Calculated properties

When Ni hopping between interstitial positions in cubic BN (F4̄3m, cubic) (path: the lowest for long-range travel, charge +2) is calculated with r2SCAN (remark: not checked against measurements), the activation energy for migration is 1.32 eV.
We ran PBEsol on diffusion of the pair of substitutional O and a vacancy on N sites along the Σ3 (112)[1-10] symmetric tilt grain boundary in rock-salt TiN (remark: not checked against measurements) and found that its energy barrier to migration along [11̄0] is 2.67 eV, its energy barrier to migration along [111̄] is 3.84 eV, its lowest-direction migration energy relative to bulk is -0.69 eV and its migration barrier in the easiest direction minus the bulk's, plus the segregation energy is -1.83 eV.
We ran optB86b-vdW on r²SCAN geometries on Hf diffusion via vacancies in cubic Al₃Sc (Pm3̄m, cubic) (starting from an Hf_Al–V_Al pair, whose minimum-energy arrangement puts Hf on the Sc sublattice) (remark: not checked against measurements; an upper bound; activation energies built on it missed their lab check) and found that its E_m (3D) is 1.26 eV and its maximum saddle-point energy of the dopant-moving jumps, with the lowest dopant–vacancy pair as zero is 0.82 eV.
When diffusion of the pair of substitutional Mo and a vacancy on Al sites along the Σ5 (310)[001] symmetric tilt grain boundary in CsCl-type IrAl is calculated with RPBE (remark: not checked against measurements; not relaxed in its magnetic state), the energy barrier to migration along [001] is 1.91 eV, the lowest-direction migration energy relative to bulk is -1.46 eV and the migration barrier in the easiest direction minus the bulk's, plus the segregation energy is -2.80 eV.
We ran r2SCAN on Be migration by the vacancy mechanism in ZrN (Fm-3m) (on Zr's site, paired with a vacancy of Zr) (remark: not checked against measurements; activation energies built on it missed their lab check) and found that its E_m (3D) is 3.22 eV and its maximum saddle-point energy of the dopant-moving jumps, with the lowest dopant–vacancy pair as zero is 0.79 eV.
We ran RPBE on r²SCAN geometries on Hf diffusion via vacancies in cubic Al₂Pt (Fm3̄m, cubic) (Al-site substitutional–vacancy pair, vacancy also on the Al site) (remark: not checked against measurements; activation energies built on it missed their lab check) and found that its E_m (3D) is 0.95 eV and its maximum saddle-point energy of the dopant-moving jumps, with the lowest dopant–vacancy pair as zero is 0.78 eV.
We ran RPBE on r²SCAN geometries on Sc hopping between interstitial positions in tetragonal N₅Ta₄ (I4/m, tetragonal) (remark: not checked against measurements; a lower path may be missing) and found that its activation energy for migration in the [001] direction is 4.91 eV, its upper bound on the migration barrier for three-dimensional diffusion is 5.08 eV and its formation energy of the highest transition state for Sc migration, referenced to bulk Sc is 3.74 eV.
We ran PBEsol on r²SCAN geometries on Ga diffusion via vacancies in cubic CoSi₂ (Fm3̄m, cubic) (Si-site substitutional–vacancy pair, vacancy also on the Si site) (remark: not checked against measurements; a structure wasn't relaxed in its final electronic state; a saddle isn't fully relaxed; an upper bound; activation energies built on it missed their lab check) and found that its E_m (3D) is 1.62 eV and its maximum saddle-point energy of the dopant-moving jumps, with the lowest dopant–vacancy pair as zero is 1.06 eV.
When vanadium hopping between interstitial positions in orthorhombic Ni₂Si (Pnma, orthorhombic) (short axis b, intermediate axis a, long axis c) is calculated with r2SCAN (remark: not checked against measurements), the activation energy for migration in the [010] direction is 1.28 eV, the E_m (3D) is 1.66 eV and the formation energy of the highest transition state for V migration, referenced to bulk V is 4.64 eV.
We ran r2SCAN on diffusion of the pair of substitutional W and a vacancy on Si sites in bulk C11b MoSi2 (remark: not checked against measurements) and found that its diffusion barrier is 1.11 eV.
We ran HSE06 on Ru hopping between interstitial positions in zinc-blende AlAs (path: the lowest for long-range travel, charge 0) (remark: not checked against measurements) and found that its activation energy for migration is 1.44 eV, its migration volume (positive if pressure raises the barrier) is 8.5 Å^3, its dE_m/dε for in-plane biaxial strain, (001) plane (ε > 0 in tension, min. over orientations) is -66 meV/%, its highest slope of migration energy vs. tensile biaxial strain in the (001) plane among hop orientations is -23 meV/%, its lowest (signed) strain coefficient of the migration energy among orientations, under uniaxial tension along [110] is -34 meV/% and its max. dE_m/dε over orientations (uniaxial stress ∥ [110], tensile ε > 0) is -5 meV/%.
We ran PBEsol on the Pd adatom on the Si-terminated (001) surface of MnP-type PdSi (most stable termination, unreconstructed) (remark: the same calculation in r2SCAN missed its lab check on pure metals' adatoms; its lowest form is 2 × Si vacancy plus 2 × Si adatom plus Pd adatom; a lower path may exist; a lower form of the defect may exist; may depend on the cell's size; this ideal face wouldn't be stable in equilibrium) and found that its migration energy barrier in the [010] direction is 1.37 eV, its migration barrier along [010] relative to the lowest metastable state on the path is 1.06 eV, its E_TS − E(unreconstructed defect) for migration along [010] is 0.73 eV, its migration barrier across [010] is 1.86 eV, its transition-state energy above the lowest-lying metastable state on the migration path across [010] is 1.27 eV and its transition state energy E_TS across [010] with the unreconstructed defect as the energy zero is 1.21 eV.
When Na hopping between interstitial positions in trigonal NTa₂ (P3̄1m, trigonal) is calculated with optB86b-vdW on r²SCAN geometries (remark: not checked against measurements), the migration energy in the (001) plane is 0.73 eV, the E_m (3D) is 1.31 eV and the formation energy of the highest transition state for Na migration, referenced to bulk Na is 9.17 eV.
We ran optB86b-vdW on r²SCAN geometries on Ga diffusion via vacancies in cubic AlSc (Pm3̄m, cubic) (Al-site substitutional–vacancy pair, vacancy also on the Al site) (remark: not checked against measurements; the whole cell distorts, so it may depend on the cell's size; an upper bound; activation energies built on it missed their lab check) and found that its E_m (3D) is 2.49 eV and its maximum saddle-point energy of the dopant-moving jumps, with the lowest dopant–vacancy pair as zero is 2.19 eV.
We ran optB86b-vdW on r²SCAN geometries on Pt hopping between interstitial positions in hexagonal NNb (P6̄m2, hexagonal) (remark: not checked against measurements) and found that its migration energy in the (001) plane is 2.38 eV, its E_m (3D) is 2.97 eV, its formation energy of the highest transition state for Pt migration, referenced to bulk Pt is 13.61 eV, its energy of the true interstitial relative to the lowest-energy configuration, in which it occupies a host site is 0.67 eV and its diffusion barrier between interstitial sites, excluding paths that rest on a host atom's site is 2.30 eV.
When Be hopping between interstitial positions in hexagonal Si₂Ta (P6₂22, hexagonal) is calculated with RPBE on r²SCAN geometries (remark: not checked against measurements), the activation energy for migration in the [100] direction is 1.64 eV, the E_m (3D) is 2.08 eV and the formation energy of the highest transition state for Be migration, referenced to bulk Be is 3.36 eV.
We ran PBEsol on diffusion of the interstitial B along the Σ5 (310)[001] symmetric tilt grain boundary in θ-CuAl2 (remark: not checked against measurements; a path might leave an antisite behind; some host atoms leave their sites in the lowest form) and found that its energy barrier to migration along [13̄0] is 1.44 eV, its lowest-direction migration energy relative to bulk is 0.35 eV and its migration barrier in the easiest direction minus the bulk's, plus the segregation energy is 0.00 eV.
When K migration by the vacancy mechanism in W (Im-3m) (on W's site, paired with a vacancy of W) is calculated with RPBE on r²SCAN geometries (remark: not checked against measurements), the E_m (3D) is 2.25 eV, the maximum saddle-point energy of the dopant-moving jumps, with the lowest dopant–vacancy pair as zero is 0.02 eV and the E_b(solute–vacancy), with E_b > 0 for attraction is 1.24 eV.
When O-vacancy-assisted migration of O-site C in quartz-type GeO₂ (path: the lowest for long-range travel along one line, charge -2) is calculated with HSE06 (remark: not checked against measurements), the activation energy for migration is 2.96 eV.
When As hopping between interstitial positions in cubic C (Fd3̄m, cubic) (path: the lowest for long-range travel, charge -1) is calculated with DD-r²SCAN (remark: a change of spin could lower the barrier), the activation energy for migration is 8.40 eV.
When Sb diffusion via vacancies in orthorhombic Si₂Ti (Fddd, orthorhombic) (occupying the Si lattice site, associated with a missing Si atom, lattice constants in the order c > b > a) is calculated with RPBE on r²SCAN geometries (remark: not checked against measurements; activation energies built on it missed their lab check), the migration energy in the (001) plane is 0.94 eV, the upper bound on the migration barrier for three-dimensional diffusion is 1.02 eV and the maximum saddle-point energy of the dopant-moving jumps, with the lowest dopant–vacancy pair as zero is 0.77 eV.
When Y-vacancy-assisted migration of Y-site Hf in cubic O₃Y₂ (path: the lowest for long-range travel, charge -2) is calculated with r2SCAN (remark: not checked against measurements), the activation energy for migration is 3.51 eV.
We ran optB86b-vdW on r²SCAN geometries on Be migration by the vacancy mechanism in Ti2CN (I41/amd) (an ordered alloy, on Ti's site, paired with a vacancy of Ti) (remark: not checked against measurements; activation energies built on it missed their lab check) and found that its E_m (3D) is 3.48 eV and its maximum saddle-point energy of the dopant-moving jumps, with the lowest dopant–vacancy pair as zero is 3.48 eV.
When Cl migration by the vacancy mechanism in HfSiO4 (I41/amd) (path: the lowest for long-range travel, on O's site, paired with a vacancy of O, charge +1) is calculated with r2SCAN (remark: not checked against measurements), the activation energy for migration is 4.20 eV, the migration volume (positive if pressure raises the barrier) is 0.1 Å^3, the strain derivative of the migration barrier for biaxial strain in the (001) plane (tensile positive) is -48 meV/%, the lowest (signed) strain coefficient of the migration energy among orientations, under uniaxial tension along [100] is -145 meV/% and the max. dE_m/dε over orientations (uniaxial stress ∥ [100], tensile ε > 0) is 99 meV/%.